Calculated properties

Task: estimate the PET-MAD-S 1.6+D3(BJ) (machine-learned potential) result for Se1 Te2 Zn3 in I-4m2, No. 119.
Answer: elastic stiffness c44 36.23 GPa, VRH Poisson's ratio 0.284, aggregate compressional wave velocity VP 3.960 km s⁻¹, isotropic aggregate VS 2.173 km s⁻¹ and θD^el 243.4 K

Task: estimate the PET-OMAD-S (machine-learned potential) result for Cd4HgS5 in I-4.
Answer: elastic stiffness c44 24.72 GPa, VRH Poisson's ratio 0.374, aggregate compressional wave velocity VP 3.885 km s⁻¹, isotropic aggregate VS 1.743 km s⁻¹ and θD^el 200.6 K

Q: What does MACE-MPA-0 (machine-learned potential) give for In1 Mg2 Pd3 in R-3m, No. 166?
A: The elastic stiffness c44 is 27.41 GPa, the VRH Poisson's ratio is 0.335, the aggregate compressional wave velocity VP is 4.231 km s⁻¹, the isotropic aggregate VS is 2.108 km s⁻¹ and the θD^el is 265.3 K.

Q: What does PET-MAD-S 1.6 (machine-learned potential) give for Hf1 P4 Pt4 Ti2 in I-42m, No. 121?
A: The elastic stiffness c44 is 48.05 GPa, the VRH Poisson's ratio is 0.371, the aggregate compressional wave velocity VP is 4.162 km s⁻¹, the isotropic aggregate VS is 1.884 km s⁻¹ and the θD^el is 242.4 K.

Q: What does SevenNet-l3i5 (machine-learned potential) give for In2 O6 Sn1 Sr1 in R3, No. 146?
A: The elastic stiffness c44 is 46.14 GPa, the VRH Poisson's ratio is 0.328, the aggregate compressional wave velocity VP is 5.553 km s⁻¹, the isotropic aggregate VS is 2.807 km s⁻¹ and the θD^el is 387.0 K.

Q: What does MACE-MPA-0 (machine-learned potential) give for Ti2ZnGe in I4/mmm?
A: The elastic stiffness c44 is 99.35 GPa, the VRH Poisson's ratio is 0.289, the aggregate compressional wave velocity VP is 5.858 km s⁻¹, the isotropic aggregate VS is 3.192 km s⁻¹ and the θD^el is 427.4 K.

Task: estimate the PET-MAD-S 1.6 (machine-learned potential) result for Ag2 Al1 Cu1 in P4mm, No. 99 (remark: doubtful: it relaxed to a cell whose proportions differ from the given one's by over 8%).
Answer: elastic stiffness c44 61.47 GPa, VRH Poisson's ratio 0.348, aggregate compressional wave velocity VP 4.108 km s⁻¹, isotropic aggregate VS 1.981 km s⁻¹ and θD^el 268.1 K

Q: What does PET-OMat-S+D3(BJ) (machine-learned potential) give for Al5 As1 Sb4 in I-4, No. 82?
A: The elastic stiffness c44 is 40.72 GPa, the VRH Poisson's ratio is 0.272, the theoretical Vickers hardness (Hv, empirical model) is 4.639 GPa, the aggregate compressional wave velocity VP is 4.848 km s⁻¹, the isotropic aggregate VS is 2.712 km s⁻¹ and the θD^el is 297.0 K.

Task: estimate the PBEsol result for Hf1 Mg1 Pt1 Zn1 in F-43m, No. 216.
Answer: elastic stiffness c44 80.23 GPa, VRH Poisson's ratio 0.336, aggregate compressional wave velocity VP 4.162 km s⁻¹, isotropic aggregate VS 2.069 km s⁻¹ and θD^el 270.8 K

Q: What does PET-MAD-S 1.6 (machine-learned potential) give for Ga1 K1 S4 Sn1 in I-4, No. 82?
A: The elastic stiffness c44 is 9.87 GPa, the VRH Poisson's ratio is 0.281, the aggregate compressional wave velocity VP is 3.475 km s⁻¹, the isotropic aggregate VS is 1.917 km s⁻¹ and the θD^el is 208.6 K.

Q: What does PET-MAD-S 1.6 (machine-learned potential) give for As3 In5 P2 in R3m, No. 160?
A: The elastic stiffness c44 is 22.70 GPa, the VRH Poisson's ratio is 0.309, the theoretical Vickers hardness (Hv, empirical model) is 3.928 GPa, the aggregate compressional wave velocity VP is 4.238 km s⁻¹, the isotropic aggregate VS is 2.229 km s⁻¹ and the θD^el is 246.5 K.

Q: What does SevenNet-l3i5 (machine-learned potential) give for Al3 Cu2 Sr1 in P6/mmm, No. 191?
A: The elastic stiffness c44 is 33.99 GPa, the VRH Poisson's ratio is 0.323, the aggregate compressional wave velocity VP is 4.999 km s⁻¹, the isotropic aggregate VS is 2.559 km s⁻¹ and the θD^el is 323.6 K.